First-principles data

- reaction [VO(O2)2(H2O)]⁻ + H2O2 ⇌ [VO(H2O2)(O2)2]⁻ + H2O in aqueous solution, ligand, in any protonation state: peroxide: r2SCAN-D4/SMD//B3LYP-D4 with no outer waters (remark: not checked against measurements, and ωB97M-V/SMD's mean absolute error on binding constants is 8.1 log units) log10 of the equilibrium constant at 25 °C -3.4
- the aqueous equilibrium [SiO(OH)3]⁻ + C6H5NO2 ⇌ [Si(C6H4NO2)(OH)4]⁻, ligand, in any protonation state: picolinate: r2SCAN-D4/SMD//B3LYP-D4 with 12 explicit outer waters (remark: not checked against measurements, and ωB97M-V/SMD's mean absolute error on binding constants is 1.8 log units) log10 of the equilibrium constant at 25 °C -3.8
- aqueous ligand substitution [Sn(OH)4(H2O)2] + H2O2 → [Sn(HO2)(OH)3(H2O)2] + H2O, ligand, in any protonation state: peroxide: r2SCAN-D4/SMD//B3LYP-D4 with no outer waters (remark: not checked against measurements, and ωB97M-V/SMD's mean absolute error on binding constants is 8.1 log units) log10 of the equilibrium constant at 25 °C -0.2
- complexation reaction [TiO(OH)4]²⁻ + C2H4O2 = [TiO(C2H3O2)(OH)3(H2O)]²⁻ in water, ligand, in any protonation state: acetate: DLPNO-CCSD(T)/CBS//B3LYP-D4 plus ωB97M-V/SMD solvation with no outer waters (remark: not checked against measurements, and ωB97M-V/SMD's mean absolute error on binding constants is 8.1 log units) log10 of the equilibrium constant at 25 °C 5.3
- aqueous equilibrium [Hf(OH)2(H2O)6]²⁺ + HSO4⁻ + H⁺ ⇌ [Hf(SO4)(H2O)7]²⁺ + H2O, ligand, in any protonation state: sulfate: LC-ωPBE-D3(BJ)/SMD//B3LYP-D4 with no outer waters and a literature proton hydration energy (remark: not checked against measurements, and ωB97M-V/SMD's mean absolute error on binding constants is 8.1 log units) log10 of the equilibrium constant at 25 °C 6.8
- aqueous complexation equilibrium MoO3(OH)⁻ + H⁺ + Cl⁻ = MoO3Cl⁻ + H2O: DLPNO-CCSD(T)/CBS//B3LYP-D4 plus ωB97M-V/SMD solvation with no outer waters and a literature proton hydration energy (remark: not checked against measurements, and ωB97M-V/SMD's mean absolute error on binding constants is 8.1 log units) log10 of the equilibrium constant at 25 °C 9.8
- aqueous ligand substitution [Hf(H3SiO4)(OH)3(H2O)2] + H4SiO4 → [Hf(H3SiO4)2(OH)2(H2O)2] + H2O, ligand, in any protonation state: silicate: r2SCAN-D4/SMD//B3LYP-D4 with no outer waters (remark: not checked against measurements, and ωB97M-V/SMD's mean absolute error on binding constants is 8.1 log units) log10 of the equilibrium constant at 25 °C 4.6
- aqueous ligand substitution [HfF2(OH)2(H2O)2] + HF → [HfF3(OH)(H2O)2] + H2O: r2SCAN-D4/SMD//B3LYP-D4 with no outer waters (remark: not checked against measurements, and ωB97M-V/SMD's mean absolute error on binding constants is 8.1 log units) log10 of the equilibrium constant at 25 °C 10.4
- the aqueous equilibrium [PtCl(OH)3(H2O)2] + Cl⁻ + H⁺ ⇌ [PtCl2(OH)2(H2O)2] + H2O: ωB97M-V/SMD//B3LYP-D4 with 12 explicit outer waters (remark: not checked against measurements, and ωB97M-V/SMD's mean absolute error on binding constants is 1.8 log units) log10 of the equilibrium constant at 25 °C 2.6, standard Gibbs energy of reaction at 25 °C -14.8 kJ/mol
- the aqueous equilibrium [SiO(OH)3]⁻ + C2H5NO2 ⇌ [Si(C2H3NO2)(OH)3]⁻ + H2O, ligand, in any protonation state: acetohydroxamate: PBE0-D3(BJ)/SMD//B3LYP-D4 with 12 explicit outer waters (remark: not checked against measurements, and ωB97M-V/SMD's mean absolute error on binding constants is 1.8 log units) log10 of the equilibrium constant at 25 °C -1.8
- the aqueous equilibrium [HfCl(OH)3(H2O)2] + Cl⁻ + H⁺ ⇌ [HfCl2(OH)2(H2O)2] + H2O: LC-ωPBE-D3(BJ)/SMD//B3LYP-D4 with no outer waters and a literature proton hydration energy (remark: not checked against measurements, and ωB97M-V/SMD's mean absolute error on binding constants is 8.1 log units) log10 of the equilibrium constant at 25 °C 9.6
- reaction [B(OH)3] + C3H4O4 ⇌ [B(C3H3O4)(OH)2(H2O)] in aqueous solution, ligand, in any protonation state: malonate: PBE0-D3(BJ)/SMD//B3LYP-D4 with no outer waters (remark: not checked against measurements, and ωB97M-V/SMD's mean absolute error on binding constants is 8.1 log units) log10 of the equilibrium constant at 25 °C -8.4
- aqueous equilibrium [TaO(OH)4(H2O)]⁻ + C6H6O2 ⇌ [TaO(C6H4O2)(OH)2(H2O)]⁻ + 2 H2O, ligand, in any protonation state: catecholate: r2SCAN-D4/SMD//B3LYP-D4 with no outer waters (remark: not checked against measurements, and ωB97M-V/SMD's mean absolute error on binding constants is 8.1 log units) log10 of the equilibrium constant at 25 °C 9.6
- the aqueous equilibrium [Ge(OH)4] + C2H5NO2 ⇌ [Ge(C2H4NO2)(OH)3] + H2O, ligand, in any protonation state: acetohydroxamate: r2SCAN-D4/SMD//B3LYP-D4 with 12 explicit outer waters (remark: not checked against measurements, and ωB97M-V/SMD's mean absolute error on binding constants is 1.8 log units) log10 of the equilibrium constant at 25 °C 1.8
- binding of neutral C2H2O4 to [Ti(OH)4(H2O)2] in water yielding [Ti(C2O4)(OH)2(H2O)2] and 2 H2O, ligand, in any protonation state: oxalate: ωB97M-V/C-PCM//B3LYP-D4 with no outer waters (remark: not checked against measurements, and ωB97M-V/SMD's mean absolute error on binding constants is 8.1 log units) log10 of the equilibrium constant at 25 °C 12.5
- the aqueous equilibrium [MoO2(OH)2(H2O)] + C2H2O4 ⇌ [MoO2(C2O4)(H2O)2] + H2O, ligand, in any protonation state: oxalate: ωB97M-V/SMD//B3LYP-D4 with no outer waters (remark: not checked against measurements, and ωB97M-V/SMD's mean absolute error on binding constants is 8.1 log units) log10 of the equilibrium constant at 25 °C 1.4, standard Gibbs energy of reaction at 25 °C -8.1 kJ/mol
- reaction [Ge(OH)4] + H2O2 ⇌ [Ge(HO2)(OH)3(H2O)] in aqueous solution, ligand, in any protonation state: peroxide: r2SCAN-D4/SMD//B3LYP-D4 with 12 explicit outer waters (remark: not checked against measurements, and ωB97M-V/SMD's mean absolute error on binding constants is 1.8 log units) log10 of the equilibrium constant at 25 °C -1.4
- reaction [GeF(OH)4]⁻ + HF ⇌ [GeF2(OH)3]⁻ + H2O in aqueous solution: ωB97M-V/SMD//B3LYP-D4 with no outer waters (remark: not checked against measurements, and ωB97M-V/SMD's mean absolute error on binding constants is 8.1 log units) log10 of the equilibrium constant at 25 °C 9.7, standard Gibbs energy of reaction at 25 °C -55.6 kJ/mol
- the aqueous equilibrium [Ge(OH)6]²⁻ + C2H4O2 ⇌ [Ge(C2H3O2)(OH)5]²⁻ + H2O, ligand, in any protonation state: acetate: ωB97M-V/SMD//B3LYP-D4 with 12 explicit outer waters (remark: not checked against measurements, and ωB97M-V/SMD's mean absolute error on binding constants is 1.8 log units) log10 of the equilibrium constant at 25 °C 5.3, standard Gibbs energy of reaction at 25 °C -30.3 kJ/mol
- reaction [B(OH)4]⁻ + HF ⇌ [BF(OH)3]⁻ + H2O in aqueous solution: ωB97M-V/C-PCM//B3LYP-D4 with no outer waters (remark: not checked against measurements, and ωB97M-V/SMD's mean absolute error on binding constants is 8.1 log units) log10 of the equilibrium constant at 25 °C 10.9
- ligand exchange between [MoO4]²⁻ and C6H8O7 in water (yielding [MoO2(C6H5O7)(OH)]²⁻ + H2O), ligand, in any protonation state: citrate: r2SCAN-D4/SMD//B3LYP-D4 with 12 explicit outer waters (remark: not checked against measurements, and ωB97M-V/SMD's mean absolute error on binding constants is 1.8 log units) log10 of the equilibrium constant at 25 °C 4.8
- aqueous ligand substitution [NbO(O2)(OH)(H2O)3] + H2O2 → [Nb(O2)2(OH)(H2O)3] + H2O, ligand, in any protonation state: peroxide: ωB97M-V/SMD//B3LYP-D4 with 12 explicit outer waters plus a DLPNO-CCSD(T) correction found without them (remark: not checked against measurements, and ωB97M-V/SMD's mean absolute error on binding constants is 1.8 log units) log10 of the equilibrium constant at 25 °C 4.8
- the aqueous equilibrium [NbO(OH)4(H2O)]⁻ + C2H4O2 ⇌ [NbO(C2H3O2)(OH)3(H2O)]⁻ + H2O, ligand, in any protonation state: acetate: r2SCAN-D4/SMD//B3LYP-D4 with no outer waters (remark: not checked against measurements, and ωB97M-V/SMD's mean absolute error on binding constants is 8.1 log units) log10 of the equilibrium constant at 25 °C 5.9
- aqueous complexation equilibrium GeCl(OH)4⁻ + H⁺ + Cl⁻ = GeCl2(OH)3⁻ + H2O: ωB97M-V/C-PCM//B3LYP-D4 with no outer waters and a literature proton hydration energy (remark: not checked against measurements, and ωB97M-V/SMD's mean absolute error on binding constants is 8.1 log units) log10 of the equilibrium constant at 25 °C 2.1
- aqueous ligand substitution [TaO(OH)3(H2O)2] + C2H4O2 → [Ta(C2H3O2)(OH)4(H2O)] + H2O, ligand, in any protonation state: acetate: ωB97M-V/SMD//B3LYP-D4 with 12 explicit outer waters (remark: not checked against measurements, and ωB97M-V/SMD's mean absolute error on binding constants is 1.8 log units) log10 of the equilibrium constant at 25 °C 1.9, standard Gibbs energy of reaction at 25 °C -11.1 kJ/mol
- the aqueous equilibrium [Zr(OH)4(H2O)2] + Cl⁻ + H⁺ ⇌ [ZrCl(OH)3(H2O)2] + H2O: LC-ωPBE-D3(BJ)/SMD//B3LYP-D4 with no outer waters and a literature proton hydration energy (remark: not checked against measurements, and ωB97M-V/SMD's mean absolute error on binding constants is 8.1 log units) log10 of the equilibrium constant at 25 °C 13.0
- aqueous ligand substitution [B(OH)3] + H4SiO4 → [B(H3SiO4)(OH)2] + H2O, ligand, in any protonation state: silicate: ωB97M-V/C-PCM//B3LYP-D4 with no outer waters (remark: not checked against measurements, and ωB97M-V/SMD's mean absolute error on binding constants is 8.1 log units) log10 of the equilibrium constant at 25 °C -1.4
- binding of neutral C3H7NO2 to [Zr(OH)4(H2O)2] in water yielding [Zr(C3H6NO2)(OH)3(H2O)] and 2 H2O, ligand, in any protonation state: L-alaninate: DLPNO-CCSD(T)/CBS//B3LYP-D4 plus ωB97M-V/SMD solvation with no outer waters (remark: not checked against measurements, and ωB97M-V/SMD's mean absolute error on binding constants is 8.1 log units) log10 of the equilibrium constant at 25 °C 7.1
- reaction [CrO3(OH)]⁻ + H2O2 ⇌ [CrO2(O2)(OH)]⁻ + H2O in aqueous solution, ligand, in any protonation state: peroxide: PBE0-D3(BJ)/SMD//B3LYP-D4 with no outer waters (remark: not checked against measurements, and ωB97M-V/SMD's mean absolute error on binding constants is 8.1 log units) log10 of the equilibrium constant at 25 °C 1.7
- aqueous ligand substitution [Si(OH)4] + C2H5NO2 → [Si(C2H4NO2)(OH)3] + H2O, ligand, in any protonation state: acetohydroxamate: ωB97M-V/SMD//B3LYP-D4 with 12 explicit outer waters (remark: not checked against measurements, and ωB97M-V/SMD's mean absolute error on binding constants is 1.8 log units) log10 of the equilibrium constant at 25 °C -1.7, standard Gibbs energy of reaction at 25 °C 9.6 kJ/mol
- aqueous equilibrium [AsO2(HO2)2]⁻ + H2O2 + H2O ⇌ [As(HO2)3(OH)3]⁻, ligand, in any protonation state: peroxide: ωB97M-V/SMD//B3LYP-D4 with no outer waters (remark: not checked against measurements, and ωB97M-V/SMD's mean absolute error on binding constants is 8.1 log units) log10 of the equilibrium constant at 25 °C -3.1, standard Gibbs energy of reaction at 25 °C 18.0 kJ/mol
- aqueous-phase conversion of [PtCl2(OH)2(H2O)2] to [PtCl3(OH)(H2O)2] with uptake of Cl⁻ and H⁺ and release of H2O: r2SCAN-D4/SMD//B3LYP-D4 with 12 explicit outer waters (remark: not checked against measurements, and ωB97M-V/SMD's mean absolute error on binding constants is 1.8 log units) log10 of the equilibrium constant at 25 °C 2.8